rhombohedral Ti6CTe [R-3m]; DFT (r2SCAN); CIELAB lightness L*: 80; colour parameter a*: -3; CIE b*: 2; colour coordinate C* (CIELAB): 3
tetragonal MgCo2Si [P4/mmm]; DFT (r2SCAN); CIELAB lightness L*: 79; colour parameter a*: 0.00; CIE b*: 9; colour coordinate C* (CIELAB): 9
MgIn8 [I4/mmm]; DFT (r2SCAN); CIELAB lightness L*: 96; colour parameter a*: 0.00; CIE b*: 0.00; colour coordinate C* (CIELAB): 0.00
Zr3Ni [Pnma]; DFT (r2SCAN); CIELAB lightness L*: 80; colour parameter a*: -1; CIE b*: 3; colour coordinate C* (CIELAB): 3
monoclinic Pd5Si [Cm]; DFT (r2SCAN); CIELAB lightness L*: 80; colour parameter a*: 1; CIE b*: 5; colour coordinate C* (CIELAB): 5
Y3NiPt2In3 [P-62m]; DFT (r2SCAN); CIELAB lightness L*: 78; colour parameter a*: -4; CIE b*: 5; colour coordinate C* (CIELAB): 6
tetragonal HgIn8 [I4/mmm]; DFT (r2SCAN); CIELAB lightness L*: 95; colour parameter a*: 1; CIE b*: 0.00; colour coordinate C* (CIELAB): 1
monoclinic Pt2Cu3Zn [P21/m]; DFT (r2SCAN); CIELAB lightness L*: 82; colour parameter a*: 2; CIE b*: 6; colour coordinate C* (CIELAB): 6
monoclinic Pt4AuP [C2/c]; DFT (r2SCAN); CIELAB lightness L*: 77; colour parameter a*: 0.00; CIE b*: 3; colour coordinate C* (CIELAB): 3
tetragonal Pd9AgSb2 [P4/mmm]; DFT (r2SCAN); CIELAB lightness L*: 85; colour parameter a*: -1; CIE b*: 2; colour coordinate C* (CIELAB): 3
monoclinic Y2MgAg6 [C2/m]; DFT (r2SCAN); CIELAB lightness L*: 76; colour parameter a*: -2; CIE b*: 3; colour coordinate C* (CIELAB): 3
HfRhGe [P-62m]; DFT (r2SCAN); CIELAB lightness L*: 74; colour parameter a*: 2; CIE b*: -1; colour coordinate C* (CIELAB): 2